## SrCuO2 (P6/mmm, #191)
r²SCAN results
remark: the magnetic order is undecided
site magnetic moment (max.): 0.50 μ_B
saturation magnetic polarisation J_s: 0.06 T
absolute DOS spin polarization at E_F: 53 %
min(E_non-FM) − E_FM: -28 meV per magnetic atom

## Ba2NiPdO5 (C2/m, #12)
r2SCAN+U results
enthalpy of formation: -1.85 eV atom⁻¹

## Sr2SnC3 (C2/m, #12)
r2SCAN+rVV10 results
remark: the magnetic order is undecided
site magnetic moment (max.): 0.06 μ_B
saturation magnetic polarisation J_s: 0.02 T
absolute DOS spin polarization at E_F: 4 %

## Bi2Se3 (Pnnm, #58)
r2SCAN+rVV10 results
theoretical density: 7.63 g/cc
energy relative to competing phases: 78 meV per atom
E_coh: 3.00 eV atom⁻¹
experimental value: Bi2Se3 (R-3m): cohesive energy 2.62 eV per atom (heats of formation); Bi2Se3 (trigonal, R-3m): density 7.4 g/cm³